First-principles data

We ran r²SCAN+rVV10 on TaAs2 (C2/m) and found that its rigidity modulus is 108 GPa and its Young's modulus E is 261 GPa.
When the (11-20) surface of Na8Li(CN2)3(N3)3 (R3m) is calculated with r2SCAN, the E_surf is 0.67 J m-2.
We ran r²SCAN+rVV10 on a (20-1) slab of NOF₃ (Cc, monoclinic) and found that its E_surf is 0.10 J m-2.
When LaP₅O₁₄ (Pmna, orthorhombic) is calculated with at 0 K, the Pockels tensor, the largest clamped electro-optic coefficient is 0.00 pm/V, the max. n³r^S/ε (ε parallel to the field) is 0.00 pm/V and the clamped Pockels figure of merit n³r maximised over direction is 0.0 pm/V.
We ran r²SCAN+rVV10 on a (001) slab of CsDy₃Se₅ (Pnma, orthorhombic) and found that its E_surf is 0.55 J m-2.
When Nd₂PdPtO₅ (P2/m, monoclinic) (temperature: 300) is calculated with Boltzmann equation in PET-OMat, on a structure that the potential relaxed and DFT didn't, the direction-averaged lattice thermal conductivity at 300 K from the phonon BTE with a machine-learning interatomic potential is 5.70 W/mK, the highest principal lattice thermal conductivity at 300 K from the Peierls–Boltzmann equation with a machine-learned force field is 6.83 W/mK, the LTC in the most thermally resistive direction at 300 K from the phonon Boltzmann equation with MLIP force constants is 4.89 W/mK, the ratio of κ_L along the most conductive direction to that along the least conductive at 300 K (Boltzmann transport, ML interatomic potential) is 1.40, the mean phonon thermal conductivity κ_ph at 300 K for isotopically pure material (Boltzmann transport, machine-learned force field) is 5.78 W/mK and the MLIP-predicted mean relative line width of the phonon modes at 300 K from the Peierls-Boltzmann equation is 1.38 %.
We ran r2SCAN on NbCuSi (Pnma, orthorhombic) and found that its formation enthalpy is -0.50 eV per atom.
We ran r²SCAN+rVV10, without spin-orbit coupling on alpha-GeTe and found that its m_e* is 0.17 m₀.
We ran r2SCAN on BaSr₃OTe₃ (P4/nmm, tetragonal) and found that its formation enthalpy is -2.17 eV per atom.
When a (011) slab of Ta₃GaC (Cmcm, orthorhombic) is calculated with r2SCAN, the E_surf is 2.75 J m-2.
When AlCrO₃ (R3c, rhombohedral) (temperature: 600) is calculated with Boltzmann equation in r²SCAN+U (remark: without scattering by spins), the κ_l,avg at T = 600 K from r²SCAN+U is 13.7 W/mK, the lowest directional κ_L at 600 K (r2SCAN+U, phonon BTE) is 13.23 W/mK and the κ_L,max/κ_L,min at 600 K from the r²SCAN+U phonon BTE is 1.10.
When Cs₄HfZnBi₂Te₂ (Pccm, orthorhombic) is calculated with r2SCAN, the incompressibility is 15 GPa.
We ran PBEsol on Li₂Ti₅N₆ (R-3m, rhombohedral) and found that its volumetric mass density is 4.77 g/cm³, its signed distance to the hull of all other phases (positive above) is 22 meV per atom and its DOS at E_F is 0.36 per eV per atom.
We ran Boltzmann equation in r²SCAN on Sm₄Al₂O₉ (P2₁/c, monoclinic) (temperature: 300) and found that its κ_L,max/κ_L,min at 300 K (r2SCAN, BTE) is 1.20, its average frequency-normalised phonon broadening at 300 K at the r2SCAN level is 3.8 % and its Wigner coherence term as a fraction of the total lattice thermal conductivity at 300 K (r2SCAN, Boltzmann transport) is 39.27 %.
We ran r2SCAN on langasite-type La₃Ga₅HfO₁₄ and found that its average volume per atom is 13.4 Å3/atom.
When Sc₂Si₄O₁₁ (C2/c, monoclinic) is calculated with r2SCAN, the formation enthalpy is -3.27 eV per atom.
When FeGa₃ (P4₂/mnm, tetragonal) is calculated with r2SCAN, the volumetric mass density is 7.08 g/cm³, the signed distance to the hull of all other phases (positive above) is -18 meV per atom and the E_coh is 3.40 eV per atom.
When a (111) slab of Se₂S (C2, monoclinic) is calculated with r²SCAN+rVV10, the E_surf is 0.26 J m-2.
We ran r²SCAN+U on a (10-1) slab of BaMnFeF₇ (P2₁/c, monoclinic) and found that its E_surf is 0.49 J m-2.
When Cs₅SnP₃ (Pnma, orthorhombic) is calculated with DD-r²SCANH with spin-orbit coupling, the difference between the lowest direct and fundamental band gaps (E_dir − E_g) in DD-r2SCANH is 0.11 eV.
When the (110) surface of ThTc3C (Pm-3m) is calculated with r²SCAN+rVV10, the E_surf is 2.38 J m-2.
When BiSn₃Te₂ (P-3m1, trigonal) is calculated with r²SCAN+rVV10, the formation enthalpy is -0.08 eV per atom.
We ran rev-vdW-DF2 on TlBiO₂ (P4mm, tetragonal) and found that its formation enthalpy is -1.02 eV per atom.
When TmSnO (R-3m, rhombohedral) is calculated with a learned potential, on a structure that the potential relaxed and DFT didn't, the MLIP-relaxed volume (no DFT relaxation) is 19.52 Å3/atom, the MLIP formation energy (MLIP-relaxed structure, no DFT relaxation) is -2.240 eV per atom and the energy relative to competing phases from a machine-learning potential, on a geometry optimized with the potential but not with DFT is 167 meV per atom.
We ran r2SCAN on Ga₃O₄ (C2/m, monoclinic) and found that its incompressibility is 103 GPa.
When FeIn₃O₆ (Ia-3, cubic) is calculated with r²SCAN+U, the max. atomic moment is 4.06 Bohr magnetons, the saturation magnetization is 0.00 T and the energy by which FM order is favored over the best competing order is -16 meV per magnetic atom.
We ran r2SCAN on a (11-22) slab of Ba₆Mg₁₂Bi₁₁Sb (P31m, trigonal) and found that its E_surf is 0.37 J m-2.
When CaInGaO₄ (Pnma, orthorhombic) is calculated with HSE06, the calculated band-gap energy is 4.12 eV.
We ran r2SCAN on Sc₃ZrNb₂N₆ (Cmcm, orthorhombic) and found that its volumetric mass density is 6.19 g/cm³, its E_coh is 6.86 eV per atom and its DOS at E_F is 0.294 per eV per atom.
We ran r2SCAN on zinc blende BeS and found that its calculated smallest valence-to-conduction band separation at the same k-point is 6.24 eV.
When In₄Te₂S (Pnnm, orthorhombic) is calculated with r²SCAN+rVV10, the volumetric mass density is 5.87 g/cm³ and the E_coh is 3.09 eV per atom.
We ran r²SCANh on TiOF2 (P4bm) and found that its average volume per atom is 13.8 Å3/atom.